First-principles data

Os on In's site in zinc-blende InP (space group F-43m) (in its lowest form at each charge) was studied in HSE06 hybrid DFT, where its relaxation volume for q = +1, E_F at the VBM equals -14.9 Å^3, its Ω_rel for q = +1 with E_F at the conduction-band minimum equals -0.8 Å^3, its dE_f/dε_∥ ((001) biaxial strain, tension positive, charge state +1, E_F = E_VBM) equals 60 meV/% and its dE_f/dε (uniaxial stress ∥ [110], tensile ε > 0, q = +1, E_F = E_VBM) equals 30 meV/%.